First-principles data

At the HSE06 hybrid DFT level, HgI2 (#137) shows a computed energy band gap of an isolated layer of 2.87 eV.
According to HSE06 hybrid DFT, HoN3O9 (#14) (remark: 4f levels left out) has a computed energy band gap of an isolated layer of 5.37 eV.
According to HSE06 hybrid DFT, GaAgP2S6 (#5) has a computed energy band gap of an isolated layer of 2.41 eV.
At the r2SCAN+rVV10 level, TlBr2F (#12) shows a computed energy band gap of an isolated layer of 2.37 eV, a computed minimum vertical band gap of the free-standing layer of 2.48 eV and a computed monolayer bandgap with SOC of 2.36 eV.
According to HSE06 hybrid DFT, BeTe (#166) has a computed energy band gap of an isolated layer of 2.70 eV.
According to r2SCAN+rVV10, CrTaSe4 (P2/m) has a computed energy band gap of an isolated layer of 0.00 eV.
According to HSE06 hybrid DFT, C6H4Cl2CuN2S (P21/m) has a computed energy band gap of an isolated layer of 2.62 eV.
According to HSE06 hybrid DFT, PbC12N4H10Br2 (P-1) has a computed energy band gap of an isolated layer of 1.56 eV.
At the HSE06 hybrid DFT level, Bi2GeSe4 (#166) shows a computed energy band gap of an isolated layer of 1.27 eV.
According to r2SCAN+rVV10, PdBa4N (#12) has a computed energy band gap of an isolated layer of 0.00 eV.
At the HSE06 hybrid DFT level, C22H22CoN4O6 (#2) shows a computed energy band gap of an isolated layer of 3.06 eV.
According to HSE06 hybrid DFT, SbOF (#62) has a computed energy band gap of an isolated layer of 4.48 eV.
At the r2SCAN+rVV10 level, Li2PoBr6 (#162) shows a computed energy band gap of an isolated layer of 3.36 eV, a computed minimum vertical band gap of the free-standing layer of 3.48 eV and a computed monolayer bandgap with SOC of 2.23 eV.
At the HSE06 hybrid DFT level, CaAs2F12 (#115) shows a computed energy band gap of an isolated layer of 8.30 eV.
According to r2SCAN+rVV10, BiCeNSe2 (#129) has a computed energy band gap of an isolated layer of 1.01 eV and a computed monolayer bandgap with SOC of 0.29 eV.
According to HSE06 hybrid DFT, Pd4Te3Br4 (#2) has a computed energy band gap of an isolated layer of 1.53 eV.
According to HSE06 hybrid DFT, LiNH3Cl (#36) has a computed energy band gap of an isolated layer of 5.65 eV.
According to HSE06 hybrid DFT, PbCe2At2 (#164) has a computed energy band gap of an isolated layer of 0.61 eV.
At the HSE06 hybrid DFT level, ThIBr3 (#12) shows a computed energy band gap of an isolated layer of 4.06 eV.
According to HSE06 hybrid DFT, PaOSeCl (#160) has a computed energy band gap of an isolated layer of 2.18 eV.
According to HSE06 hybrid DFT, VF4 (#53) has a computed energy band gap of an isolated layer of 4.04 eV.
At the HSE06 hybrid DFT level, Ta2Bi2SrO9 (#36) shows a computed energy band gap of an isolated layer of 3.85 eV.
At the HSE06 hybrid DFT level, InGeSe3 (#162) shows a computed energy band gap of an isolated layer of 2.25 eV.
At the r2SCAN+rVV10 level, Pt3MnTe8 (#166) shows a computed energy band gap of an isolated layer of 0.00 eV and a computed energy gap in the semiconducting spin channel of a single layer of 0.25 eV.